With MACE-MPA-0 (machine-learned potential), we obtain for Mn2FeGa (No. 225) a VRH shear modulus G of 64.25 GPa, an E_VRH of 166.5 GPa, an elastic constant C11 of 165.2 GPa, an elastic constant C12 of 121.2 GPa, an elastic constant C44 of 126.9 GPa and a VRH Poisson's ratio of 0.296.
Calculations on Rb3Ag3As2 (No. 166) with DFT-LDA yield an atomic volume of 27.3 Å^3/atom.
With r2SCAN+D4, we obtain for Mg4In2AsPN8 (No. 6) a me* of 0.25 mₑ.
With MS1, we obtain for Al replacing W (Al_W) in D019 WIr3 (No. 194) (1 out of 6) (remark: doubtful: it includes the strain energy of another functional's geometry) a substitutional energy of -0.98 eV.
Calculations on a neutral S vacancy (next to 2 Re) in Re3SnS4Te4 (R3m) (24-atom cell) with HSE12s yield a near-Fermi-level density of states (DOS, window half-width ≈ 0.4 eV) of 0.322 states/eV per atom.
Calculations on Sb replacing Bi (Sb_Bi) in Cs2Rb2HgBi2 (No. 166) (doped with 12.5% antimony) with GW (G₀W₀@r2SCAN) yield a calculated widest DOS gap near the Fermi level EF of 1.070 eV and a calculated gap between the highest occupied and lowest unoccupied levels of 1.070 eV.
Calculations on Ge replacing Ni (Ge_Ni) in ZrNi2Si2 (No. 139) (1 out of 10) with r²SCAN yield an a of 3.744 Å, a cell parameter along the c axis of 9.809 Å, an average distance from the dopant site to its 4 nearest neighbors of 2.428 Å and a change in average atomic volume of 1.399 %.
Calculations on a neutral Zn monovacancy (V_Zn) (3-fold site) in Zn2GeSiN4 (No. 6) (32-atom cell, chemical potentials of the pure elements) with PET-OMat-S (machine-learned potential) yield a formation energy of 3.91 eV.
Calculations on O replacing N (O_N) (site 6 of 8) in Zn3Al2Si3N8 (No. 6) (1 out of 16) with r2SCAN+D3(BJ)-ATM yield a near-Fermi-level density of states (DOS, window half-width ≈ 0.4 eV) of 0.184 states/eV per atom.
With r2SCAN+D3(BJ), we obtain for a neutral S monovacancy (V_S) (site 4 of 7) in Cd3Zn4S7 (No. 8) (28-atom cell, chemical potentials of the pure elements) a formation energy of 2.89 eV.
With SOGGA, we obtain for a neutral Ir vacancy (next to 4 Ir and 8 Nb) in Nb4Ir3Rh (Pmmm) (32-atom cell, from the pure elements) (remark: doubtful: it includes the strain energy of another functional's geometry) a formation energy of 3.67 eV.
Calculations on a neutral Hf monovacancy (V_Hf) (site 2 of 2) in Hf2NbCr2C5 (No. 160) (40-atom supercell) with r²SCAN yield an average nearest-neighbor outward relaxation at the defect site of 0.074 Å and a max. displacement of host atoms of 0.083 Å.
With HSEsol, we obtain for the (1 0 0) surface plane of Zr3Ta2C5 (No. 12) (14.0 Å thin film) a workfunction of 4.72 eV.
With HSE, we obtain for Ni replacing Pd (Ni_Pd) in SrPdPt2O6 (No. 65) (1 out of 4) a calculated widest DOS gap near the Fermi level EF of 1.599 eV and a calculated gap between the highest occupied and lowest unoccupied levels of 1.599 eV.
With GGA-PBEsol, we obtain for the (110) surface of PtZnIn (F-43m) (8.7 Å film) a specific surface energy of 1.02 J m-2.
With r2SCAN+D3(BJ), we obtain for a neutral Te monovacancy (V_Te) in Li3HTeO4 (No. 11) (36-atom cell, chemical potentials of the pure elements) a formation energy of 7.78 eV.
With GGA-PBEsol, we obtain for the (101) surface of Sc5Zn4Al (P4/mmm) (6.5 Å film) a specific surface energy of 1.66 J m-2.
Calculations on a sheet of MnCoNiSe3 (P21/m) (2 layers) with r2SCAN+rVV10 (remark: doubtful) yield a magnetic moment of 0.74 μB per atom.
Calculations on the (11-20) surface of Sc2CuGa3 (P3m1) (10.5 Å film) with HISS yield a workfunction of 4.31 eV.
Calculations on Mg substituting for Cd (site 2 of 3) in Cd5HgSSe5 (R3) (1 in 10) with HISS yield a calculated widest DOS gap near the Fermi level EF of 1.848 eV and a calculated gap between the highest occupied and lowest unoccupied levels of 1.848 eV.
With r2SCAN+rVV10, we obtain for K substituting for Sr in SrAuP (P213) (1 in 8) a calculated widest DOS gap near the Fermi level EF of 0.709 eV and a calculated gap between the highest occupied and lowest unoccupied levels of 0.000 eV.
Calculations on a neutral P monovacancy (V_P) (next to 2 Al and 2 Ga) in Ga5Al3P2As6 (No. 6) (32-atom cell, chemical potentials of the pure elements) with r2SCAN+D4 yield a formation energy of 3.92 eV.
Calculations on the (11-20) surface plane of W6Ag (No. 148) (11.9 Å thin film) with HSE yield a workfunction of 4.44 eV.
With r2SCAN+SOC, we obtain for the (11-20) surface of Sc2SiSe (R-3m) (3.8 Å film) a specific surface energy of 1.15 J m-2.